Relaxed structures from a DFT study of Sn on In's site near the interface of amorphous Al2O3 on amorphous In3GaZn2O8

They can include metastable forms and reference structures, such as a clean host or a free molecule. Learned potentials proposed many of the starting structures, and made any amorphous part.

A periodic cell (Al104Ga20In59O316SnZn40, charge +1), relaxed in HSE06:
540
Lattice="11 11 0 -11 11 0 0 0 26.1985" pbc="T T T"
O -3.464 9.463 0.245
O 7.539 9.467 0.246
O 0.33 10.059 0.204
O 0.332 21.057 0.204
In -2.75 3.521 0.394
In -2.757 14.521 0.4
O -5.468 7.176 0.612
O 5.529 7.183 0.607
In 2.583 3.748 0.656
In 2.584 14.748 0.656
Zn -4.073 11.222 0.804
Zn 6.925 11.228 0.793
Zn -7.399 11.334 0.771
Zn 3.602 11.337 0.768
O -1.76 5.169 1.026
Ga -5.259 5.295 1.047
O -1.747 16.162 1.023
Ga -5.258 16.302 1.042
In 3.463 7.463 1.093
O 1.311 7.708 1.137
In -1.62 9.088 1.08
O -5.004 14.192 1.136
O 5.995 14.196 1.139
In 3.466 18.461 1.098
O 1.313 18.707 1.138
In -1.617 20.086 1.078
O 3.872 5.219 1.414
In 0.099 6.007 1.415
O 3.87 16.217 1.419
In 0.11 17.002 1.42
Zn 0.063 2.411 1.61
Zn 0.057 13.417 1.613
O -1.808 2.253 1.704
O -7.728 9.666 1.748
O 3.269 9.67 1.743
O -1.815 13.257 1.714
Zn -9.665 9.704 1.95
Zn 1.331 9.711 1.949
O -7.696 13.03 1.92
O 3.3 13.031 1.919
O 1.054 3.97 2.273
O 1.053 14.974 2.276
O -1.544 7.488 2.404
O -5.14 11.127 2.434
O 5.858 11.128 2.424
O -1.532 18.485 2.403
O -2.144 10.496 2.58
O 8.865 10.493 2.58
O -10.129 11.79 2.569
O 0.863 11.794 2.572
Zn -2.537 5.725 2.724
O -4.462 16.667 2.745
Zn -2.522 16.72 2.719
O -4.476 5.663 2.758
In -5.636 13.128 2.773
In 5.361 13.127 2.769
O 3.914 7.26 3.148
O -7.085 7.258 3.155
Zn 4.119 5.166 3.417
Zn 4.126 16.164 3.422
Zn -2.121 2.704 3.534
Ga -0.673 11.086 3.497
Ga 10.337 11.085 3.494
Ga -8.647 12.53 3.478
Ga 2.346 12.534 3.476
Zn -2.122 13.705 3.547
O 0.565 6.494 3.608
In -6.742 9.434 3.584
O 0.247 9.436 3.632
In 4.26 9.436 3.574
O 0.577 17.496 3.616
O 0.256 20.436 3.639
O 7.165 12.957 3.945
O -1.562 4.488 4.021
O -3.837 12.957 3.957
O -1.556 15.49 4.027
Ga -0.803 7.728 4.111
In 7.258 10.698 4.14
Ga -0.79 18.73 4.109
O -4.869 8.928 4.207
O 6.136 8.929 4.187
In -3.744 10.694 4.158
O -6.268 14.503 4.182
O 4.728 14.493 4.185
In 0.646 4.426 4.309
Zn 2.31 7.092 4.282
O -7.483 11.331 4.296
O 3.51 11.331 4.29
In 0.65 15.43 4.318
Zn 2.322 18.089 4.304
O -0.96 1.47 4.613
In -4.578 6.898 4.587
In 6.431 6.899 4.565
O -0.967 12.466 4.623
O 2.665 5.262 4.834
O 2.67 16.255 4.843
O 1.77 2.569 4.886
O 1.769 13.572 4.888
O -2.467 7.13 4.999
O -2.46 18.138 4.997
O -8.06 8.686 5.242
O 2.933 8.689 5.224
Zn 1.174 9.483 5.381
Zn 1.186 20.482 5.394
O -2.194 10.163 5.606
O 8.799 10.172 5.601
In -4.693 13.879 5.62
In 6.308 13.878 5.61
O -4.151 4.987 5.685
O -4.143 15.992 5.676
O -0.173 8.095 5.891
O -0.172 19.101 5.896
Zn -6.672 11.5 6.047
O -4.651 11.494 6.001
Zn 4.315 11.505 6.038
O 6.331 11.494 5.975
In -2.048 4.977 6.05
In -2.044 15.983 6.058
In 3.114 3.87 6.212
In 3.115 14.866 6.224
O 0.099 4.844 6.283
O -5.835 6.931 6.28
O 5.188 6.949 6.26
O 0.098 15.863 6.294
Zn 1.159 1.587 6.527
In -1.863 12.041 6.49
In 9.153 12.046 6.478
Zn 1.149 12.583 6.521
O -6.488 13.384 6.611
O 4.519 13.382 6.622
O -2.895 2.935 6.753
In -2.135 8.397 6.837
O -2.896 13.95 6.763
In -2.133 19.405 6.814
O 1.172 10.648 6.872
O -9.844 10.652 6.879
Zn 0.358 6.565 7.054
In 3.873 8.235 7.096
In -7.111 8.251 7.128
Zn 0.365 17.581 7.07
Zn -5.149 5.456 7.318
Zn -5.147 16.467 7.299
O -0.406 2.005 7.512
O -0.413 13.027 7.492
O -1.668 6.405 7.638
O -6.684 10.281 7.606
O 4.337 10.269 7.603
O -1.673 17.432 7.649
O 2.117 2.824 7.754
O 2.118 13.809 7.756
O 1.772 7.748 7.854
O 1.767 18.766 7.877
O -3.831 8.737 7.984
O 7.18 8.782 7.976
In -4.561 10.753 8.007
In 6.437 10.775 7.972
O 4.167 4.706 8.065
O 4.162 15.692 8.09
Ga 0.912 9.454 8.212
Ga 0.922 20.474 8.238
O -2.644 11.556 8.412
O 8.348 11.553 8.396
In -7.003 13.529 8.699
In 3.995 13.51 8.705
O -0.832 9.125 8.782
O -0.831 20.17 8.828
O -4.19 4.791 8.926
O -5.049 12.718 8.931
In -3.23 13.775 8.855
In 7.774 13.761 8.85
O -4.195 15.854 8.935
O 5.945 12.673 8.955
In 0.362 3.001 9.11
In 0.356 13.996 9.105
Zn -2.379 5.579 9.246
O -6.637 8.019 9.226
O 4.38 7.987 9.175
Zn -2.364 16.594 9.259
O -1.569 3.828 9.713
O -1.577 14.839 9.715
Zn 2.213 7.49 9.8
In 6.522 8.092 9.802
O -9.179 9.648 9.848
O 1.815 9.619 9.824
In 3.943 10.054 9.816
Zn 2.247 18.518 9.822
In -4.459 8.142 9.882
In -7.043 10.089 9.854
In 4.793 5.217 10.027
O -7.711 12.049 9.978
O 3.285 12.012 9.957
In 4.783 16.209 10.045
O -4.934 10.172 10.183
In -1.743 11.095 10.202
In 9.279 11.082 10.168
Ga -0.889 8.053 10.336
O 6.035 10.074 10.348
O -0.117 12.296 10.336
O -0.121 1.307 10.36
O 1.784 3.766 10.398
O -2.53 7.183 10.407
O 1.776 14.779 10.39
O -2.533 18.199 10.436
Ga -0.884 19.066 10.359
O 0.478 6.904 10.634
Zn 1.537 11.431 10.647
O 0.489 17.927 10.646
Zn -9.457 11.452 10.673
O -6.409 14.273 10.708
O 4.574 14.253 10.726
Zn -5.065 12.646 10.927
O -3.044 12.691 10.895
O 7.963 12.673 10.884
O 3.16 6.304 11.014
Zn 5.947 12.722 10.957
O 3.172 17.32 11.049
O -5.027 6.5 11.139
O 5.95 6.545 11.159
O -1.192 9.513 11.516
O -1.206 20.519 11.546
Ga -8.033 13.835 11.577
Ga 2.93 13.84 11.576
In 1.37 5.327 11.847
In 1.376 16.349 11.85
In -1.785 2.955 11.877
In -1.807 13.983 11.886
O -7.298 9.532 12.018
O 3.697 9.47 11.982
Zn -3.166 6.392 12.155
Zn -3.216 17.439 12.168
In 4.389 7.425 12.307
In -6.548 7.479 12.292
O 2.1 12.347 12.297
O -8.894 12.364 12.315
O -0.166 3.977 12.449
O -0.171 14.991 12.432
Zn 5.56 10.268 12.493
O -3.058 4.528 12.624
O -3.056 15.588 12.63
O -4.806 8.545 12.721
O 5.406 12.143 12.703
O -5.664 12.229 12.696
O 2.9 4.169 12.845
Zn -5.502 10.337 12.795
O 6.111 8.465 12.937
O 2.867 15.157 12.854
O -0.971 1.405 13.328
Ga -1.103 8.966 13.3
O -0.978 12.418 13.306
Ga -1.096 20.037 13.33
O -2.333 7.585 13.502
Ga 0.851 1.462 13.612
Ga 0.841 12.455 13.595
O -2.431 18.708 13.574
O 0.607 8.406 13.737
In -8.553 9.445 13.663
In 2.458 9.463 13.652
O 0.579 19.403 13.761
O 0.849 5.688 13.991
O 3.332 7.511 14.02
O 0.822 16.702 13.991
O 3.374 18.52 14.007
Al -0.053 4.222 14.172
Ga -5.098 13.04 14.214
Ga 5.907 12.999 14.215
O 5.662 14.839 14.238
Al -0.053 15.219 14.157
Al -3.498 4.194 14.298
O -5.324 14.889 14.274
Al -3.487 15.218 14.298
Zn 3.831 4.453 14.407
O -3.29 13.42 14.445
Zn 3.839 15.452 14.389
O 7.704 13.4 14.484
In -3.896 8.515 14.592
O -9.649 10.966 14.569
O 1.362 10.974 14.561
Sn 7.072 8.555 14.659
O -4.651 10.466 14.679
O 0.944 13.895 14.735
O 0.946 2.898 14.756
O -1.588 9.94 14.82
O 6.455 10.423 14.754
Al 0.734 7.102 14.937
O 9.409 9.964 14.858
O -1.565 15.485 15.04
Al 0.721 18.099 14.962
O -1.559 4.479 15.064
In -1.86 12.081 15.207
In 9.162 12.113 15.242
O -3.736 5.678 15.363
O -3.717 16.715 15.365
O -7.949 9.374 15.724
O 3.055 9.382 15.722
O -0.811 7.259 15.848
O 4.056 5.798 15.926
Al -7.377 7.625 15.854
Al 3.585 7.63 15.856
O -5.391 7.675 15.945
O 5.649 7.704 15.907
O 5.269 12.545 15.944
O -5.743 12.577 15.938
O 4.039 16.766 15.91
O -0.832 18.267 15.877
Al -2.043 5.97 15.953
Al -2.025 16.941 15.969
O 1.895 6.873 16.219
O 1.901 17.867 16.214
O 3.028 3.547 16.281
Al -1.245 8.965 16.297
Al -9.168 10.537 16.272
Al 1.817 10.534 16.267
Al -4.85 11.063 16.3
O 3.017 14.523 16.282
Al -1.234 19.983 16.322
Al 5.77 5.846 16.402
Al -5.244 5.854 16.402
Al 6.194 11.075 16.362
Al 1.226 2.653 16.52
Al 1.22 13.646 16.497
O -2.934 8.473 16.613
O 8.023 8.51 16.564
O -0.603 2.082 16.706
Al 2.366 5.199 16.714
O -0.617 13.07 16.674
Al 2.375 16.188 16.706
O -3.169 11.407 16.788
O 7.872 11.414 16.837
O 0.28 9.726 16.93
O -8.933 12.157 16.881
O 2.045 12.15 16.886
O 0.287 20.732 16.936
O 0.657 4.331 17.042
Al -6.452 13.872 16.963
Al 4.547 13.862 16.957
O 0.645 15.317 17.036
O -5.256 15.188 17.231
O 5.735 15.179 17.224
Al -1.218 3.609 17.395
O -5.51 9.846 17.392
O 5.497 9.84 17.409
Al -1.22 14.574 17.405
O -2.11 5.187 17.542
Al -4.472 8.276 17.488
Al 6.51 8.276 17.526
O -2.118 16.157 17.545
O -2.956 13.884 17.837
O 8.048 13.913 17.836
O -7.168 7.757 17.86
O 3.854 7.763 17.852
O -4.39 6.412 17.965
O -4.395 17.441 17.956
Al -3.738 4.481 18.115
Al -3.733 15.444 18.127
O -8.415 10.273 18.211
O 2.581 10.273 18.211
Al -6.923 9.409 18.339
Al 4.07 9.419 18.347
Al -3.086 12.227 18.347
Al 7.926 12.267 18.377
O 2.543 5.321 18.461
O 4.2 13.038 18.453
O -6.794 13.053 18.46
O 2.536 16.314 18.456
Al 0.823 9.64 18.671
Al 2.533 12.149 18.717
Al -8.456 12.152 18.716
Al 0.831 20.642 18.675
O 1.431 2.595 18.802
O 1.422 13.591 18.815
Al 2.702 6.982 18.954
Al 2.69 17.975 18.953
Al 1.096 4.394 19.094
Al 1.097 15.386 19.092
O -0.792 3.523 19.186
O 1.325 8.024 19.161
O -4.201 8.557 19.242
O -4.54 11.625 19.16
O 6.461 11.637 19.156
O -0.804 14.509 19.191
O 1.312 19.021 19.16
O 6.821 8.561 19.258
O -0.853 9.116 19.275
O -0.864 20.12 19.26
O -1.672 11.9 19.363
O 9.331 11.922 19.389
O 0.03 16.775 19.442
Al -0.11 1.879 19.542
O 0.032 5.783 19.45
Al -0.117 12.868 19.548
O -10.219 11.229 19.559
O 0.782 11.226 19.564
Al -3.804 6.83 19.696
Al -3.801 17.821 19.704
O -3.515 4.778 19.87
Al -0.348 7.465 19.91
O -3.52 15.782 19.867
Al -0.348 18.463 19.906
Al -1.577 5.073 19.951
O -2.09 6.839 20.029
Al -5.929 12.574 19.972
Al 5.064 12.577 19.97
Al -1.573 16.066 19.951
O -2.087 17.834 20.018
O -6.491 9.392 20.131
O 4.514 9.393 20.132
Al -4.642 10.018 20.283
Al 6.361 10.025 20.294
Al -1.531 10.374 20.264
Al 9.473 10.381 20.263
O -7.658 11.913 20.398
O 3.341 11.911 20.399
O 3.421 6.809 20.55
O 3.408 17.807 20.55
O 1.823 4.341 20.906
O -5.09 6.424 20.874
O 5.914 6.424 20.881
O 1.816 15.34 20.909
O -5.099 13.869 20.972
O 5.897 13.871 20.968
O -3.047 10.234 21.055
O 7.959 10.245 21.06
O 0.44 1.926 21.276
Al -6.198 7.8 21.292
Al 4.808 7.802 21.301
O 0.429 12.923 21.282
Al -4.892 15.668 21.338
Al 6.115 15.671 21.326
O -5.446 11.402 21.378
O 5.556 11.405 21.378
O -8.934 9.848 21.547
Al -7.221 10.516 21.474
Al 3.775 10.516 21.477
Al -10.058 11.212 21.467
Al 0.936 11.21 21.473
O -1.18 4.663 21.628
Al 2.924 5.529 21.648
O 0.132 7.458 21.623
O 2.063 9.85 21.551
O -1.184 15.663 21.628
Al 2.92 16.526 21.649
O 0.131 18.454 21.618
O -0.608 10.428 21.741
O 10.401 10.423 21.736
O -4.862 8.829 21.952
O 6.145 8.834 21.953
Al 1.356 3.125 22.093
Al 1.349 14.123 22.095
O 4.338 4.6 22.218
O 4.336 15.601 22.215
Al -4.507 12.708 22.309
Al 6.492 12.716 22.304
Al 1.675 8.181 22.392
Al 1.677 19.177 22.389
Al 0.085 5.782 22.52
Al 0.084 16.78 22.52
O -7.403 8.283 22.583
O 3.6 8.293 22.583
Al -3.475 9.606 22.644
Al 7.532 9.611 22.648
O -2.85 13.32 22.697
O 8.149 13.321 22.694
O -3.842 4.877 22.834
O 1.86 6.33 22.802
O -3.843 15.877 22.838
O 1.856 17.326 22.805
Al -2.195 4.133 22.982
O -8.262 13.435 23.017
O 2.735 13.439 23.017
Al -2.196 15.133 22.986
O 0.614 4.071 23.334
O -7.04 10.937 23.283
O 3.96 10.943 23.283
O 0.605 15.068 23.336
Al -0.589 10.007 23.432
O -10.003 11.43 23.43
O 0.997 11.433 23.432
Al -0.579 21.009 23.429
O -2.062 8.916 23.462
Al -6.878 14.415 23.521
Al 4.12 14.419 23.519
O -2.055 19.92 23.46
O -4.002 11.103 23.552
O 7.003 11.107 23.555
O -5.437 13.401 23.69
O 5.561 13.403 23.686
O -1.229 16.907 23.75
O -1.224 5.906 23.752
O 0.708 8.821 23.859
Al -8.372 11.872 23.878
Al 2.627 11.877 23.878
O 0.713 19.818 23.857
O -6.034 6.446 24.093
O 4.971 6.456 24.084
Al -4.487 5.772 24.239
Al -6.899 7.912 24.213
Al 4.103 7.92 24.213
Al -4.485 16.779 24.241
Al -5.613 10.81 24.335
Al 5.388 10.82 24.333
Al -2.464 12.534 24.261
Al 8.533 12.53 24.256
Al -1.798 7.396 24.408
Al -1.796 18.399 24.406
O -1.671 3.372 24.602
O -1.191 11.331 24.56
O 9.81 11.332 24.557
O -1.675 14.372 24.606
O -3.489 7.128 24.835
O -5.655 9.107 24.806
O 5.345 9.117 24.806
O -3.488 18.137 24.833
Al 0.065 3.829 24.966
Al 0.061 14.828 24.971
O 2.777 8.052 25.346
O -7.007 14.388 25.304
O 3.992 14.391 25.302
O 2.779 19.049 25.35
Al 0.514 0.591 25.353
Al 0.513 11.592 25.353
O -4.424 4.629 25.588
Al 0.976 8.409 25.621
O -8.668 11.604 25.55
O 2.331 11.609 25.55
O -3.557 12.794 25.645
O 7.444 12.798 25.642
Al -5.333 13.574 25.591
Al 5.67 13.588 25.588
O -4.419 15.643 25.594
Al 0.979 19.406 25.62
O 0.437 2.309 25.85
O -0.783 7.782 25.788
Al -4.498 8.217 25.814
Al 6.502 8.225 25.813
O -5.828 11.758 25.825
O 5.172 11.767 25.823
O -0.78 18.782 25.786
O 0.431 13.308 25.854
O 1.009 4.92 25.98
O 1.013 15.918 25.979
